Task: estimate the r2SCAN+U+rVV10 result for TlMnCrI6 (P312).
Answer: first-neighbor distance r(Cr–I) 2.76 Å, first-neighbor distance r(Mn–I) 2.89 Å and first-neighbor distance r(Tl–I) 3.40 Å

Task: estimate the r²SCAN result for TiAu4Zn3 (P4/mmm).
Answer: first-neighbor distance r(Au–Zn) 2.75 Å and first-neighbor distance r(Ti–Au) 2.75 Å

Q: What does r²SCAN give for Al2 Dy1 Si2 (P3̄m1)?
A: The first-neighbor distance r(Al–Si) is 2.49 Å and the first-neighbor distance r(Dy–Si) is 2.96 Å.

Task: estimate the r2SCAN+rVV10 result for C₁₂H₈INO₂ (Fdd2).
Answer: first-neighbor distance r(C–H) 1.08 Å, first-neighbor distance r(O–N) 1.23 Å, first-neighbor distance r(C–C) 1.38 Å and first-neighbor distance r(C–I) 2.10 Å

Q: What does r²SCAN give for Al3 Cu1 Ti4 (Pmma)?
A: The first-neighbor distance r(Ti–Ti) is 2.70 Å, the first-neighbor distance r(Cu–Al) is 2.75 Å and the first-neighbor distance r(Al–Al) is 2.77 Å.

Task: estimate the r2SCAN+rVV10 result for C30H28Cu2N6O12 (P-1).
Answer: first-neighbor distance r(H–O) 0.97 Å, first-neighbor distance r(N–H) 1.02 Å, first-neighbor distance r(H–C) 1.08 Å, first-neighbor distance r(C–O) 1.23 Å, first-neighbor distance r(N–C) 1.34 Å and first-neighbor distance r(C–C) 1.38 Å

Task: estimate the r²SCAN result for C1 Sn1 Zr6 (R3̄).
Answer: first-neighbor distance r(Zr–C) 2.27 Å and first-neighbor distance r(Zr–Sn) 3.16 Å

Q: What does r²SCAN give for Hf1 In7 Mg4 (P3̄m1)?
A: The first-neighbor distance r(Mg–In) is 3.06 Å and the first-neighbor distance r(Hf–In) is 3.11 Å.

Q: What does r²SCAN give for Ba1 In1 Ni5 P2 (P4/mmm)?
A: The first-neighbor distance r(Ni–P) is 2.18 Å, the first-neighbor distance r(Ni–In) is 2.60 Å and the first-neighbor distance r(Ba–P) is 3.42 Å.

Task: estimate the r²SCAN result for Al2 Co1 Ir2 Pd1 Ti2 (P4̄m2).
Answer: first-neighbor distance r(Ti–Co) 2.60 Å, first-neighbor distance r(Ti–Ir) 2.60 Å, first-neighbor distance r(Co–Al) 2.61 Å, first-neighbor distance r(Ir–Al) 2.61 Å and first-neighbor distance r(Pd–Al) 2.65 Å

Task: estimate the r²SCAN result for Ca1 O7 Si2 Ti1 (C2).
Answer: first-neighbor distance r(Si–O) 1.60 Å, first-neighbor distance r(Ti–O) 1.93 Å and first-neighbor distance r(Ca–O) 2.24 Å

Q: What does r²SCAN give for Al2 Se4 Zn1 (P4̄2m)?
A: The first-neighbor distance r(Al–Se) is 2.41 Å and the first-neighbor distance r(Zn–Se) is 2.46 Å.

Task: estimate the r2SCAN+rVV10 result for (NH₄)₂Cu(PO₃F)₂·2H₂O (C2/m).
Answer: first-neighbor distance r(H–O) 0.98 Å, first-neighbor distance r(N–H) 1.02 Å, first-neighbor distance r(P–O) 1.51 Å, first-neighbor distance r(P–F) 1.59 Å and first-neighbor distance r(Cu–O) 1.97 Å

Task: estimate the r²SCAN result for Ti2Ta4Si3C3 (C2/c).
Answer: first-neighbor distance r(Ti–C) 2.14 Å, first-neighbor distance r(Ta–C) 2.18 Å and first-neighbor distance r(Ti–Si) 2.62 Å

Task: estimate the r²SCAN result for Cu12 Ni1 Pt3 (P4/mmm).
Answer: first-neighbor distance r(Cu–Cu) 2.49 Å, first-neighbor distance r(Ni–Cu) 2.49 Å and first-neighbor distance r(Pt–Cu) 2.59 Å

Q: What does r2SCAN+rVV10 give for Al4 Ba1 Te7 (Pmn2₁)?
A: The first-neighbor distance r(Al–Te) is 2.58 Å and the first-neighbor distance r(Ba–Te) is 3.68 Å.